Formula & Symmetry & Case & Theory & Remark & Result \\
\hline
Ca2GeS4 & P21/m & -2.4% uniaxial deformation along [001] & hybrid DFT (HSE06) & - & cell volume per atom 22.9 A^3/atom \\
Ba2Pt3CuSn4 & P-4m2 & P = 1.5 GPa & DFT (r2SCAN) & - & cell volume per atom 23.7 A^3/atom \\
PbCO3 & Pmmn & - & hybrid DFT (HSE06) & doubtful & directionally averaged hole effective mass (harmonic mean) 2.643 m_0 \\
Cd2Hg2Te3S & P1 & - & Stillinger-Weber (force field) & - & wavenumber of the lowest-lying optical phonon at the Brillouin zone centre (negative if imaginary) 62.19 cm⁻¹ \\